We ran rev-vdW-DF2 on the band of the Si-O stretch of OH bonded to Si (mixed with the motion of the slab's own bonds; the higher in wavenumber of 2 such; one mode per cell) at the reacting site after the step Ge-O-H* + HfCl4 → Ge-O-HfCl3* + HCl (earlier: GeCl4 binds at O-H and loses Cl as HCl, then H2O replaces the grafted group's Cl with OH, releasing HCl (three times)) on low-cristobalite SiO$_{2}$(101) (single-silanol coverage: 4.9 nm⁻²) (slab model with a cell area of 1.6 nm²) (remark: the product may have lower forms) and found that its mean internuclear distance r of the bonds taking part in the stretch is 1.625 Å. When the band of the Mo-Cl stretch of Cl bonded to Mo (one mode per cell) at the reacting site after the step O-H* + MoO2Cl2 → O-MoO2Cl* + HCl on hydroxylated monoclinic HfO$_{2}$(001) (bridging OH density 7.6 nm⁻²) (slab model with a cell area of 1.1 nm²) is calculated with r2SCAN+rVV10 (remark: the product may have lower forms), the mean internuclear distance r of the bonds taking part in the stretch is 2.374 Å and the interatomic force constant along the bond axis, from the Cartesian Hessian is 7.1 eV/Å².